compound & space group & theory & result \\
\hline
Ac$_2$PrRb$_3$S$_6$ & C2/m, #12 & r2SCAN+rVV10 & mean Bader charge (Rb) 0.80 e; mean Bader charge (Pr) 1.98 e; mean Bader charge (Ac) 2.06 e; mean Bader charge (S) -1.42 e \\
BaGa$_2$Pd$_2$Sr & P$\bar{3}$m1, #164 & r2SCAN & mean Bader charge (Ba) 1.22 e; mean Bader charge (Sr) 1.38 e; mean Bader charge (Pd) -1.14 e; mean Bader charge (Ga) -0.16 e \\
Br$_3$I$_4$Rb$_8$ & C2/m, #12 & r2SCAN+rVV10 & mean Bader charge (Rb) 0.80 e; mean Bader charge (I) -0.83 e; mean Bader charge (Br) -0.87 e \\
Pd3AuAl2 & P21/m & r2SCAN & mean Bader charge (Pd) -0.96 e; mean Bader charge (Au) -0.96 e; mean Bader charge (Al) 1.92 e \\
Al$_6$Ga$_{12}$In & R$\bar{3}$m, #166 & r2SCAN & mean Bader charge (In) 0.15 e; mean Bader charge (Ga) -0.45 e; mean Bader charge (Al) 0.88 e \\
Ba$_3$HN$_3$Si & Cmce, #64 & r2SCAN & mean Bader charge (Ba) 1.37 e; mean Bader charge (Si) 3.10 e; mean Bader charge (N) -2.15 e; mean Bader charge (H) -0.74 e \\
BiMgRu & P4/nmm, #129 & r2SCAN & mean Bader charge (Mg) 1.56 e; mean Bader charge (Ru) -1.08 e; mean Bader charge (Bi) -0.47 e \\
VMnB2 & Pnma & r2SCAN & mean Bader charge (V) 1.26 e; mean Bader charge (Mn) 0.33 e; mean Bader charge (B) -0.80 e \\